Computed values

According to HSE06+D3(BJ), a regular B-N bond near the interface of h-BN on monolayer WSe2 (1.9 Å into the h-BN from interface 1, total charge 0, reaction: among the atoms of B-N + H2, a step that breaks H-H and forms B-H and N-H) (remark: one path at one site in one model; a more direct path may be much lower; may include a change elsewhere in the stack; not checked against measurements) has an energy of the transition state relative to the neutral site alone and H2 in the gas of 2.97 eV. At the r2SCAN+rVV10 level, an O vacancy near the interface of amorphous HfO2 on amorphous InGaZnO4 (0.1 Å into the amorphous InGaZnO4 from interface 2, total charge 0, reaction: the O vacancy + H2 → 2 H on its cations) (remark: one path at one site in one model; not checked against measurements) shows an energy of the transition state relative to the neutral site alone and H2 in the gas of 0.67 eV and an energy of the final state relative to the neutral site alone and H2 in the gas of 0.27 eV. According to DFT (r2SCAN), intact Ga–O bond near the amorphous Al₂O₃/amorphous InGa₃Zn₂O₈ interface (1.3 Å into the amorphous Al2O3 from interface 1, total charge 0, reaction: among the atoms of Ga-O + H2, a step that breaks H-H and forms O-H and Al-H) (remark: one path at one site in one model; a more direct path may be much lower; a higher saddle may be missing; not checked against measurements) has an energy of the transition state relative to the neutral site alone and H2 in the gas of 2.51 eV. At the hybrid DFT (HSE06) level, a regular near-interface Si–Si bond in SiO₂/Si₀.₅Ge₀.₅(001) (Si₀.₅Ge₀.₅ pseudomorphic to Si) (1.6 Å into the Si0.5Ge0.5 from interface 1, total charge 0, reaction: Si-Si + H2 → Si-H + H-Si) (remark: one path at one site in one model; not checked against measurements) shows an energy of the transition state relative to the neutral site alone and H2 in the gas of 2.49 eV and an energy of the final state relative to the neutral site alone and H2 in the gas of 0.84 eV. According to DFT (r2SCAN), intact Al–O bond near the amorphous Al₂O₃/amorphous InGaZnO₄ interface (0.3 Å into the amorphous InGaZnO4 from interface 1, total charge 0, reaction: among the atoms of Al-O + H2, a step that breaks In-O, Zn-O, Zn-O and H-H and forms Zn-O, Zn-H, Zn-O and O-H) (remark: one path at one site in one model; a more direct path may be much lower; not checked against measurements) has an energy of the transition state relative to the neutral site alone and H2 in the gas of 2.15 eV. At the HISS level, oxygen vacancy (V_O) close to the interface between amorphous HfO₂ and amorphous InGaZn₄O₇ (0.9 Å into the amorphous InGaZn4O7 from interface 2, total charge 0, reaction: the O vacancy + H2 → 2 H on its cations) (remark: one path at one site in one model; an end point may not be fully relaxed; more than one step, with one saddle converged; not checked against measurements) shows an energy of the transition state relative to the neutral site alone and H2 in the gas of 1.19 eV. According to DFT (r2SCAN), oxygen vacancy (V_O) close to the interface between amorphous SiO₂ and amorphous InGaZnO₄ (6.4 Å into the amorphous InGaZnO4 from interface 1, total charge 0, reaction: the O vacancy + H2 → 2 H on its cations) (remark: one path at one site in one model; may include a change elsewhere in the stack; not checked against measurements) has an energy of the transition state relative to the neutral site alone and H2 in the gas of 1.43 eV and an energy of the final state relative to the neutral site alone and H2 in the gas of 0.17 eV. According to RPBE, oxygen vacancy near the interface of silicon (001) with Si₄O₅N₂ (4.7 Å into the amorphous Si4O5N2 from interface 1, total charge 0, reaction: among the atoms of Si-Si + H2, a step that breaks H-H and forms Si-H and Si-H) (remark: one path at one site in one model; a more direct path may be much lower; may include a change elsewhere in the stack; not checked against measurements) has an energy of the transition state relative to the neutral site alone and H2 in the gas of 1.70 eV. At the hybrid DFT (HSE06) level, oxygen vacancy (V_O) close to the interface between amorphous HfO₂ and amorphous In₃GaZn₂O₈ (2.9 Å into the amorphous In3GaZn2O8 from interface 1, total charge 0, reaction: the O vacancy + H2 → 2 H on its cations) (remark: one path at one site in one model; not checked against measurements) shows an energy of the transition state relative to the neutral site alone and H2 in the gas of 2.21 eV and an energy of the final state relative to the neutral site alone and H2 in the gas of 0.97 eV. At the HSE06+D3(BJ) level, an S vacancy near the interface between amorphous HfO₂ and monolayer MoS₂, HfO₂ on top (1.5 Å into the monolayer MoS2 from interface 1, total charge 0, reaction: the S vacancy + H2 → 2 H on its cations) (remark: one path at one site in one model; a lower spin state wasn't relaxed; not checked against measurements) shows an energy of the transition state relative to the neutral site alone and H2 in the gas of 0.41 eV. At the HISS level, intact Ga–O bond near the amorphous HfO₂/amorphous InGa₃Zn₂O₈ interface (1.6 Å into the amorphous InGa3Zn2O8 from interface 2, total charge 0, reaction: among the atoms of Ga-O + H2, a step that breaks Ga-O, In-O, In-O, Hf-O, Hf-H and H-H and forms In-H, O-Hf and O-H) (remark: one path at one site in one model; a more direct path may be much lower; not checked against measurements) shows an energy of the transition state relative to the neutral site alone and H2 in the gas of 1.90 eV. At the DFT (r2SCAN) level, V_O near the SiO₂/Si(001) interface, model 2 (1.4 Å into the Si from interface 1, total charge 0, reaction: Si-Si + H2 → Si-H + H-Si) (remark: one path at one site in one model; may include a change elsewhere in the stack; not checked against measurements) shows an energy of the transition state relative to the neutral site alone and H2 in the gas of 2.19 eV and an energy of the final state relative to the neutral site alone and H2 in the gas of 0.40 eV. At the r2SCAN+rVV10 level, oxygen vacancy (V_O) close to the interface between amorphous HfO₂ and amorphous Al₂O₃ (0.9 Å into the amorphous HfO2 from interface 1, total charge 0, reaction: among the atoms of the O vacancy + H2, a step that breaks Hf-H, Hf-H and Al-H and forms Hf-H, Hf-H and Al-H) (remark: one path at one site in one model; a more direct path may be much lower; not checked against measurements) shows an energy of the transition state relative to the neutral site alone and H2 in the gas of 0.80 eV. At the HISS level, regular Ge–Ge pair bond in the near-interface region of GeO₂ on Ge(001) (1.1 Å into the Ge from interface 1, total charge 0, reaction: Ge-Ge + H2 → Ge-H + H-Ge) (remark: one path at one site in one model; not checked against measurements) shows an energy of the transition state relative to the neutral site alone and H2 in the gas of 3.16 eV and an energy of the final state relative to the neutral site alone and H2 in the gas of 1.32 eV. At the DFT (r2SCAN) level, a regular Si-O bond near the interface of SiO2 on the polar faces of GaN (1.3 Å into the amorphous SiO2 from interface 1, the Ga face, (0001), of GaN against SiO2, total charge 0, reaction: among the atoms of Si-O + H2, a step that breaks Ga-O and H-H and forms Ga-H and O-H) (remark: one path at one site in one model; a more direct path may be much lower; not checked against measurements) shows an energy of the transition state relative to the neutral site alone and H2 in the gas of 2.62 eV. According to hybrid DFT (HSE06), a regular Al-O bond near the interface of Al2O3 on cation-terminated In0.5Ga0.5As(001) (1.3 Å into the amorphous Al2O3 from interface 1, the upper cation-terminated (001) face of In0.5Ga0.5As against Al2O3, total charge 0, reaction: among the atoms of Al-O + H2, a step that breaks Ga-O, O-Al, O-Al and H-H and forms Ga-H, In-O and O-H) (remark: one path at one site in one model; a more direct path may be much lower; not checked against measurements) has an energy of the transition state relative to the neutral site alone and H2 in the gas of 2.19 eV. At the DFT (r2SCAN) level, an O vacancy near the interface of amorphous Al2O3 on amorphous SiO2 (6.1 Å into the amorphous SiO2 from interface 1, total charge 0, reaction: among the atoms of Si-Si + H2, a step that breaks H-H and forms Si-H and Si-H) (remark: one path at one site in one model; a more direct path may be much lower; may include a change elsewhere in the stack; not checked against measurements) shows an energy of the transition state relative to the neutral site alone and H2 in the gas of 0.98 eV. At the HISS level, a regular Si-O bond near the interface of monoclinic HfO2(001) on amorphous SiO2 (0.6 Å into the amorphous SiO2 from interface 1, total charge 0, reaction: Si-O + H2 → Si-H + H-O) (remark: one path at one site in one model; the bonds that change differ from those named; may include a change elsewhere in the stack; more than one step, with one saddle converged; not checked against measurements) shows an energy of the transition state relative to the neutral site alone and H2 in the gas of 2.37 eV. At the RPBE level, a regular Si-Si bond near the interface of SiO2 on relaxed Si0.25Ge0.75(001) (0.7 Å into the Si0.25Ge0.75 from interface 2, total charge 0, reaction: Si-Si + H2 → Si-H + H-Si) (remark: one path at one site in one model; a route with other bond changes is lower; not checked against measurements) shows an energy of the transition state relative to the neutral site alone and H2 in the gas of 3.27 eV. At the HISS level, a vacant O site near the interface of orthorhombic-phase Hf₀.₅Zr₀.₅O₂(100) on amorphous Al₂O₃ (0.0 Å into the amorphous Al2O3 from interface 1, total charge 0, reaction: among the atoms of the O vacancy + H2, a step that breaks Al-H and Al-H and forms Zr-H and Hf-H) (remark: one path at one site in one model; a more direct path may be much lower; a higher saddle may be missing; more than one step, with one saddle converged; not checked against measurements) shows an energy of the transition state relative to the neutral site alone and H2 in the gas of -0.27 eV. At the RPBE level, intact In–O bond near the amorphous HfO₂/amorphous In₂O₃ interface (0.5 Å into the amorphous In2O3 from interface 1, total charge 0, reaction: among the atoms of In-O + H2, a step that breaks In-O, In-O, In-O, In-O, In-O, In-O and H-H and forms In-O, In-O, In-O, In-H, In-H, In-O, In-O, In-O and O-H) (remark: one path at one site in one model; a more direct path may be much lower; not checked against measurements) shows an energy of the transition state relative to the neutral site alone and H2 in the gas of 2.44 eV. At the DFT (r2SCAN) level, an O vacancy near the interface of SiO₂ deposited on the polar faces of Al₀.₂₅Ga₀.₇₅N (1.0 Å into the amorphous SiO2 from interface 1, the metal face, (0001), of Al0.25Ga0.75N against SiO2, total charge 0, reaction: the O vacancy + H2 → 2 H on its cations) (remark: one path at one site in one model; not checked against measurements) shows an energy of the transition state relative to the neutral site alone and H2 in the gas of 0.97 eV and an energy of the final state relative to the neutral site alone and H2 in the gas of -0.36 eV. According to r2SCAN+rVV10, the oxygen vacancy near the interface between a HfO₂/SiO₂ stack and Si₀.₇₅Ge₀.₂₅(001) strained to the silicon lattice (2.6 Å into the amorphous SiO2 from interface 1, the upper (001) face of Si0.75Ge0.25 against SiO2, total charge 0, reaction: among the atoms of Si-Si + H2, a step that breaks H-H and forms Hf-O, Si-H and Si-H) (remark: one path at one site in one model; a more direct path may be much lower; not checked against measurements) has an energy of the transition state relative to the neutral site alone and H2 in the gas of 1.62 eV. At the RPBE level, intact Zn–O bond near the amorphous Al₂O₃/amorphous In₃GaZn₂O₈ interface (0.6 Å into the amorphous In3GaZn2O8 from interface 2, total charge 0, reaction: Zn-O + H2 → Zn-H + H-O) (remark: one path at one site in one model; may include a change elsewhere in the stack; not checked against measurements) shows an energy of the transition state relative to the neutral site alone and H2 in the gas of 2.25 eV and an energy of the final state relative to the neutral site alone and H2 in the gas of 1.27 eV. According to r2SCAN+rVV10, intact Al–O bond near the amorphous Al₂O₃/amorphous InGaZn₄O₇ interface (0.9 Å into the amorphous Al2O3 from interface 1, total charge 0, reaction: Al-O + H2 → Al-H + H-O) (remark: one path at one site in one model; not checked against measurements) has an energy of the transition state relative to the neutral site alone and H2 in the gas of 1.83 eV and an energy of the final state relative to the neutral site alone and H2 in the gas of 1.45 eV. According to r2SCAN+rVV10, an O vacancy in the near-interface region of SiO₂ on strained Si₀.₇₅Ge₀.₂₅(001) (matched to Si) (0.9 Å into the Si0.75Ge0.25 from interface 1, total charge 0, reaction: Si-Si + H2 → Si-H + H-Si) (remark: one path at one site in one model; not checked against measurements) has an energy of the transition state relative to the neutral site alone and H2 in the gas of 1.51 eV and an energy of the final state relative to the neutral site alone and H2 in the gas of -0.51 eV. At the DFT (r2SCAN) level, a vacant O site near the interface of orthorhombic-phase Hf₀.₅Zr₀.₅O₂(100) on amorphous SiO₂ (0.7 Å into the orthorhombic Hf0.5Zr0.5O2 from interface 1, total charge 0, reaction: the O vacancy + H2 → 2 H on its cations) (remark: one path at one site in one model; the H2 is bound to the site; a doubtful saddle; no saddle lies above both ends; more than one step, with one saddle converged; not checked against measurements) shows an energy of the transition state relative to the neutral site alone and H2 in the gas of 0.63 eV. According to r2SCAN+rVV10, an O vacancy near the interface of amorphous Al₂O₃ on the (001) surface of bixbyite In₂O₃ (7.3 Å into the bixbyite In2O3 from interface 1, total charge 0, reaction: the O vacancy + H2 → 2 H on its cations) (remark: one path at one site in one model; an end point may not be fully relaxed; may include a change elsewhere in the stack; not checked against measurements) has an energy of the transition state relative to the neutral site alone and H2 in the gas of 1.68 eV and an energy of the final state relative to the neutral site alone and H2 in the gas of 0.34 eV. According to hybrid DFT (HSE06), oxygen vacancy near the interface of silicon (001) with Al₂O₃ (0.2 Å into the amorphous Al2O3 from interface 1, the upper (001) face of Si against Al2O3, total charge 0, reaction: among the atoms of the O vacancy + H2, a step that breaks Si-Si, Al-O, O-Al, O-Al and H-H and forms Si-H, Si-H, Si-H and Al-H) (remark: one path at one site in one model; a more direct path may be much lower; not checked against measurements) has an energy of the transition state relative to the neutral site alone and H2 in the gas of 2.09 eV. At the DFT (r2SCAN) level, a regular Si-O bond near the interface of HfO2/SiO2 on Si(001) (1.7 Å into the amorphous SiO2 from interface 1, the upper (001) face of Si against SiO2, total charge 0, reaction: among the atoms of Si-O + H2, a step that breaks Hf-H and H-H and forms O-H and Si-H) (remark: one path at one site in one model; a more direct path may be much lower; not checked against measurements) shows an energy of the transition state relative to the neutral site alone and H2 in the gas of 2.73 eV.